Simulation summary

sX-LDA run on In2AsBi in I-42d, (110) surface, 4.6 Å film finished: calculated lowest direct bandgap = 1.624 eV
TM run on I₇Nb₃Te in P3m1, isolated sheet, N = 2 layers (remark: doubtful: the gap is so narrow that the bands may be crossed or inverted) finished: calculated lowest direct bandgap = 0.157 eV